First-principles data

bare (101) surface of anatase TiO₂, ordered monolayer of the thiol C12H26S (R-SH → RS* + H*, R = dodecyl, H* on a surface anion), surface density 2.58 molecules per nm², 1 in each cell
functional: optB88-vdW on rev-vdW-DF2 geometries
remark: this kind of calculation missed its lab check; such changes were mostly too negative; protons moved, so the layer isn't quite the equation's product
change in work function after coating, taken as the vacuum-level step with band bending neglected: -1.25 eV

clean Ta(110), ordered monolayer of the phosphonic acid C6H7O3P (R-PO(OH)2 → RPO3H* + ½ H2, R = phenyl), surface density 4.35 molecules per nm², 2 in each cell
functional: r2SCAN+rVV10 on rev-vdW-DF2 geometries
remark: this kind of calculation missed its lab check; such changes were mostly too negative
work function shift relative to the uncoated surface: -3.02 eV

clean Cu(100), ordered monolayer of the phosphonic acid C12H11O3P (R-PO(OH)2 → RPO3H* + ½ H2, R = biphenyl-4-yl), surface density 4.51 molecules per nm², 2 in each cell
functional: r2SCAN+rVV10 on rev-vdW-DF2 geometries
remark: this kind of calculation missed its lab check; such changes were mostly too negative
work function shift relative to the uncoated surface: -1.82 eV

clean monoclinic HfO₂(-111), ordered monolayer of the phosphonic acid C8H19O3P (R-PO(OH)2 → RPO3H* + H*, R = octyl, H* on a surface anion), surface density 4.58 molecules per nm², 2 in each cell
functional: optB88-vdW on rev-vdW-DF2 geometries
remark: this kind of calculation missed its lab check; such changes were mostly too negative; a proton has passed between the heads, so the equation gives their average form
change in work function after coating, taken as the vacuum-level step with band bending neglected: -1.41 eV

bare monoclinic ZrO2(-111), ordered monolayer of the carboxylic acid C11H5F17O2 (R-COOH → RCOO* + H*, R = 1H,1H,2H,2H-perfluorodecyl, H* on a surface anion), 2.25 molecules per nm², 1 per cell
functional: rev-vdW-DF2
remark: this kind of calculation missed its lab check; such changes were mostly too negative
change in work function after coating, taken as the vacuum-level step with band bending neglected: 0.11 eV

pristine (0001) face of the α polymorph of Al₂O₃, ordered monolayer of the thiol C11H25NS (R-SH → RS* + H*, R = 11-aminoundecyl, H* on a surface anion), surface density 5.11 molecules per nm², 1 in each cell
functional: optB88-vdW on rev-vdW-DF2 geometries
remark: this kind of calculation missed its lab check; such changes were mostly too negative
change in work function after coating, taken as the vacuum-level step with band bending neglected: 0.16 eV

clean TiN(100), ordered monolayer of the thiol C11H24S (R-SH → RS* + ½ H2, R = undecyl), surface density 3.74 molecules per nm², 1 in each cell
functional: r2SCAN+rVV10 on rev-vdW-DF2 geometries
remark: this kind of calculation missed its lab check; such changes were mostly too negative
work function shift relative to the uncoated surface: 1.09 eV

clean W(110), ordered monolayer of the thiol C10H5F17S (R-SH → RS* + ½ H2, R = 1H,1H,2H,2H-perfluorodecyl), surface density 2.83 molecules per nm², 1 in each cell
functional: r2SCAN+rVV10 on rev-vdW-DF2 geometries
remark: this kind of calculation missed its lab check; such changes were mostly too negative
work function shift relative to the uncoated surface: -0.23 eV

bare Cu2O(111), ordered monolayer of the sulfonic acid C10H5F17O3S (R-SO3H → RSO3* + H*, R = 1H,1H,2H,2H-perfluorodecyl, H* on a surface anion), 3.23 molecules per nm², 1 per cell
functional: rev-vdW-DF2
remark: this kind of calculation missed its lab check; such changes were mostly too negative; a non-stoichiometric surface may be more stable; includes a rearrangement of the surface
change in work function after coating, taken as the vacuum-level step with band bending neglected: 0.42 eV

bare Mo(110), ordered monolayer of the alcohol C18H38O (R-OH → RO* + ½ H2, R = octadecyl), 4.77 molecules per nm², 1 per cell
functional: optB88-vdW on rev-vdW-DF2 geometries
remark: this kind of calculation missed its lab check; such changes were mostly too negative; noisy by about 0.05 eV
work function shift relative to the uncoated surface: -2.09 eV

hydroxylated α-quartz SiO₂(0001) (9.7 geminal silanols/nm²), ordered monolayer of the silanetriol C2H8O3Si (O-H* + R-Si(OH)3 → O-Si(OH)2R* + H2O, R = ethyl), surface density 4.87 molecules per nm², 1 in each cell
functional: BEEF-vdW on rev-vdW-DF2 geometries
remark: this kind of calculation missed its lab check; such changes were mostly too negative; the silanes aren't cross-linked
change in work function after coating, taken as the vacuum-level step with band bending neglected: -0.97 eV

bare wurtzite ZnO(10-10), ordered monolayer of the phosphonic acid C7H9O3P (R-PO(OH)2 → RPO3H* + H*, R = benzyl, H* on a surface anion), surface density 2.39 molecules per nm², 2 in each cell
functional: BEEF-vdW on rev-vdW-DF2 geometries
remark: this kind of calculation missed its lab check; such changes were mostly too negative; protons moved, so the layer isn't quite the equation's product
change in work function after coating, taken as the vacuum-level step with band bending neglected: -0.50 eV

H-passivated Si(111) surface with one H per top-layer Si, ordered monolayer of the alkyne C6H10 (Si-H* + R-C≡CH → Si-CH=CHR*, R = butyl), surface density 3.91 molecules per nm², 2 in each cell
functional: BEEF-vdW on rev-vdW-DF2 geometries
remark: this kind of calculation missed its lab check; such changes were mostly too negative
change in work function after coating, taken as the vacuum-level step with band bending neglected: -1.01 eV

clean Ag(111), ordered monolayer of the phosphonic acid C18H39O3P (R-PO(OH)2 → RPO3H* + ½ H2, R = octadecyl), surface density 3.47 molecules per nm², 1 in each cell
functional: rev-vdW-DF2
remark: this kind of calculation missed its lab check; such changes were mostly too negative
work function shift relative to the uncoated surface: -0.60 eV

β-Si₃N₄(0001) surface with 6.0 OH/nm² and 6.0 NH/nm², ordered monolayer of the silanetriol C8H20O3Si (O-H* + R-Si(OH)3 → O-Si(OH)2R* + H2O, R = octyl), surface density 4 molecules per nm², 2 in each cell
functional: BEEF-vdW on rev-vdW-DF2 geometries
remark: this kind of calculation missed its lab check; such changes were mostly too negative; the silanes aren't cross-linked
change in work function after coating, taken as the vacuum-level step with band bending neglected: -1.50 eV

clean Ru(0001), ordered monolayer of the thiol C2H6S (R-SH → RS* + ½ H2, R = ethyl), surface density 5.29 molecules per nm², 1 in each cell
functional: r2SCAN+rVV10 on rev-vdW-DF2 geometries
remark: this kind of calculation missed its lab check; such changes were mostly too negative
work function shift relative to the uncoated surface: -2.47 eV

clean AlN(10-10), ordered monolayer of the thiol C12H26S (R-SH → RS* + H*, R = dodecyl, H* on a surface anion), surface density 4.32 molecules per nm², 2 in each cell
functional: rev-vdW-DF2
remark: this kind of calculation missed its lab check; such changes were mostly too negative
change in work function after coating, taken as the vacuum-level step with band bending neglected: -0.43 eV

clean monoclinic WO₃(001), ordered monolayer of the thiol C6H5F9S (R-SH → RS* + H*, R = 1H,1H,2H,2H-perfluorohexyl, H* on a surface anion), surface density 3.69 molecules per nm², 2 in each cell
functional: optB88-vdW on rev-vdW-DF2 geometries
remark: this kind of calculation missed its lab check; such changes were mostly too negative; protons moved, so the layer isn't quite the equation's product
change in work function after coating, taken as the vacuum-level step with band bending neglected: -0.57 eV

clean Pt(111), ordered monolayer of the thiol C12H26S (R-SH → RS* + ½ H2, R = dodecyl), surface density 5 molecules per nm², 1 in each cell
functional: optB88-vdW on rev-vdW-DF2 geometries
remark: this kind of calculation missed its lab check; such changes were mostly too negative; noisy by about 0.05 eV
work function shift relative to the uncoated surface: -2.32 eV